With r2SCAN+rVV10 with HSE06 band edges, we obtain for monolayer HfSe3 stacked on monolayer ZrS2 (remark: this method failed a lab check: barrier for holes) a VBM of ZrS2 relative to HfSe3 of -1.253 eV.
Calculations on monolayer GaS stacked on monolayer SnSb2Te4 with r2SCAN+rVV10 with HSE06 band edges (remark: this method failed a lab check: barrier for holes) yield a VBM of SnSb2Te4 relative to GaS of 1.792 eV.